With TASK, we obtain for NaBaMgGaS₄ in I-4 a calculated band gap of 4.49 eV. With r²SCAN, we obtain for Mn2PdAl2B2 in Cmmm a shear modulus of 102 GPa and a Young's modulus of 247 GPa.